Ru(0001) (clean surface), S atom (bonded to 2 C, and to Ru of the surface) of intact adsorbed thiophene, areal coverage of 0.99 per square nanometer
functional: RPBE ΔSCF on r²SCAN+rVV10 geometries
remark: not checked against measurements; at best metastable, as a reacted form is lower
core-level S 2p3/2 binding-energy shift (relative to S bonded to 2 C in gaseous thiophene, after adding the adsorbate-free surface's work function): -1.50 eV